When Hf3In3Al2 [P-62m] is calculated with PBEsol, the elastic constant C33 is 167.7 GPa, the elastic constant C44 is 94.95 GPa, the Poisson's ratio (Hill average) is 0.255, the longitudinal speed of sound in a polycrystal is 4.314 km/s, the transverse speed of sound in a polycrystal is 2.474 km/s and the elastic Debye temperature is 301.1 K.
We ran PBEsol on In3SbSe2 [I4/mmm] and found that its elastic constant C33 is 132.0 GPa, its elastic constant C44 is 18.47 GPa, its Poisson's ratio (Hill average) is 0.307, its longitudinal speed of sound in a polycrystal is 3.684 km/s, its transverse speed of sound in a polycrystal is 1.943 km/s and its elastic Debye temperature is 219.9 K.
We ran PBEsol on AuNiSn [P4/nmm] and found that its elastic constant C33 is 219.3 GPa, its elastic constant C44 is 14.89 GPa, its Drude plasma energy (mean over directions) is 5.927 eV, its Drude plasma energy (in the basal plane) is 5.801 eV, its Drude plasma energy (along c) is 6.171 eV and its resistivity times mean free path, ρλ (mean over directions) is 9.162 10⁻¹⁶ Ω m².
We ran PBEsol on RbZnScBr6 [P312] and found that its elastic constant C33 is 15.13 GPa, its elastic constant C44 is 5.53 GPa, its Poisson's ratio (Hill average) is 0.326, its longitudinal speed of sound in a polycrystal is 2.521 km/s, its transverse speed of sound in a polycrystal is 1.282 km/s and its elastic Debye temperature is 132.4 K.
When VTiCN [I41md] is calculated with PBEsol, the elastic constant C33 is 607.1 GPa, the elastic constant C44 is 178.1 GPa, the Poisson's ratio (Hill average) is 0.220, the longitudinal speed of sound in a polycrystal is 10.11 km/s, the transverse speed of sound in a polycrystal is 6.061 km/s and the elastic Debye temperature is 957.1 K.
We ran HSE06 on SrRuRhAs2 [I-4m2] and found that its elastic constant C33 is 91.07 GPa, its elastic constant C44 is 22.22 GPa, its Poisson's ratio (Hill average) is 0.290, its longitudinal speed of sound in a polycrystal is 4.389 km/s, its transverse speed of sound in a polycrystal is 2.385 km/s and its elastic Debye temperature is 293.0 K.
We ran PBEsol on Nb3Mo4 [R-3m] and found that its elastic constant C33 is 312.6 GPa, its elastic constant C44 is 117.9 GPa, its Poisson's ratio (Hill average) is 0.322, its longitudinal speed of sound in a polycrystal is 6.142 km/s, its transverse speed of sound in a polycrystal is 3.146 km/s and its elastic Debye temperature is 414.8 K.
When Ca2IrPt3 [R-3m] is calculated with PBEsol, the elastic constant C33 is 292.9 GPa, the elastic constant C44 is 72.10 GPa, the Poisson's ratio (Hill average) is 0.292, the longitudinal speed of sound in a polycrystal is 4.493 km/s, the transverse speed of sound in a polycrystal is 2.435 km/s and the elastic Debye temperature is 308.4 K.